compound; symmetry; system; theory; remark; E_vac − E_CBM (semilocal DFT) [eV]; semilocal IP [eV]
SmIO5; C2/c, no. 15; (11-2)-oriented surface; r2SCAN+rVV10; 4f levels left out; 5.18; 7.23
Th3AsN3; R-3; (11-23) surface; r2SCAN+rVV10; -; 3.86; 4.34
Ba5(PO4)3F; P63/m, no. 176; (0001)-oriented surface; r2SCAN+rVV10; -; -0.55; 5.28
NaTiO(AsO4); P21/c, no. 14; (100)-oriented surface; r2SCAN+rVV10; -; 4.52; 8.04
Cs2PrF5; Pnma, no. 62; (101)-oriented surface; r2SCAN+rVV10; 4f levels left out; -0.24; 7.08
Mn(NO3)2; Pa-3, no. 205; (111)-oriented surface; r2SCAN+rVV10; -; 4.39; 6.82
Ti3GeO8; C222; (101) surface; r²SCAN; about 1.0 eV less on a face of like energy; 4.77; 7.57
columbite-type ZnV2O6; -; (010)-oriented surface; r2SCAN+rVV10; -; 6.23; 8.67
Ba2SbH; P4/nmm, no. 129; (001)-oriented surface; r2SCAN+rVV10; -; 1.68; 2.62
SrPb2(BO3)2; P-3, no. 147; (0001)-oriented surface; r2SCAN+rVV10; -; 1.62; 5.15
SrGeO3; P212121; (001) surface; r²SCAN; -; 1.98; 6.28
Cu2SnTe2S; Cmc21, no. 36; (100)-oriented surface; r2SCAN+rVV10; -; 4.43; 4.58